Calculated properties

* As$_{2}$ScYb (space group R$\bar{3}$m): r²SCAN largest atomic moment 0.54 μB, magnetisation 0.00 T, size of the spin polarisation at Fermi level 0.0 %, lead of parallel spins over the best other order -4 meV per magnetic atom
* H$_{6}$Sc$_{2}$V (space group Immm): r²SCAN formation energy -0.56 eV/atom